hexagonal Al1 Cu2 Hf1 (space group #194), (10-10) facet, thickness t = 7.2 Å / PBEsol / density of states within about 0.2 eV of the Fermi level 0.555 states/eV per atom
orthorhombic Al5 Cu1 Ni6 (space group #71) / PBEsol / lattice constant a 3.994 Å / lattice constant b 5.781 Å / lattice constant c 12.01 Å
orthorhombic Ge1 La4 P2 (space group #63) / PBEsol (remark: without LO-TO splitting) / top optical phonon 277 cm⁻¹
tetragonal Ag1 Au1 Ca6 (space group #139), (100) facet, thickness t = 13.0 Å / optB88-vdW / work function 2.9 eV